{"formula": "ScHf2NiCu2Al3", "sg": "Amm2", "case": "(0 1 0) surface plane, 5.6 Å film", "xc": "r²SCAN+rVV10", "remark": "doubtful: it includes the strain energy of another functional's geometry", "surface energy [J/m²]": 2.5}
{"formula": "Pt2PdNi4", "sg": "R3m", "case": "(11-20) surface, 6.6 Å film", "xc": "r²SCAN+rVV10", "remark": "doubtful: it includes the strain energy of another functional's geometry", "surface energy [J/m²]": 2.4}
{"formula": "Y6AuSe5", "sg": "C2/m", "case": "(010) surface, 6.1 Å film", "xc": "vdW-DF-C09", "remark": "doubtful: it includes the strain energy of another functional's geometry", "surface energy [J/m²]": 1.2}
{"formula": "Sr2Ca2Bi2S", "sg": "I4/mmm", "case": "(1 0 0) surface plane, 12.9 Å film", "xc": "BEEF-vdW", "remark": "doubtful: it includes the strain energy of another functional's geometry", "surface energy [J/m²]": 0.6}
{"formula": "TiNb10", "sg": "C2/m", "case": "(001) surface, 6.2 Å film", "xc": "r²SCAN", "surface energy [J/m²]": 2.5}
{"formula": "Ti2In2N", "sg": "R-3m", "case": "(11-20) surface plane, 10.9 Å film", "xc": "r²SCAN+SOC", "remark": "doubtful: it includes the strain energy of another functional's geometry", "surface energy [J/m²]": 1.3}
{"formula": "RuCo2Ni2Al5", "sg": "Cm", "case": "(11-20) surface, 6.1 Å film", "xc": "r²SCAN", "surface energy [J/m²]": 2.1}
{"formula": "Y2Pd2In", "sg": "P4/mbm", "case": "(100) surface, 15.3 Å film", "xc": "MS-B86bl", "remark": "doubtful: it includes the strain energy of another functional's geometry", "surface energy [J/m²]": 1.3}
{"formula": "Ga6PAs5", "sg": "C2", "case": "(1 0 0) surface plane, 6.0 Å film", "xc": "r²SCAN+SOC", "remark": "doubtful: it includes the strain energy of another functional's geometry", "surface energy [J/m²]": 0.8}
{"formula": "In3Al2P4As", "sg": "Imm2", "case": "(010) surface, 8.1 Å film", "xc": "r²SCAN", "surface energy [J/m²]": 0.8}
{"formula": "CaLaCo4Ge4", "sg": "P4/mmm", "case": "(101) surface, 11.1 Å film", "xc": "PET-OMat-S (machine-learned potential)", "surface energy [J/m²]": 1.3}
{"formula": "Ni2In3", "sg": "P-3m1", "case": "(11-20) surface, 6.5 Å film", "xc": "HISS", "remark": "doubtful: it includes the strain energy of another functional's geometry", "surface energy [J/m²]": 1.2}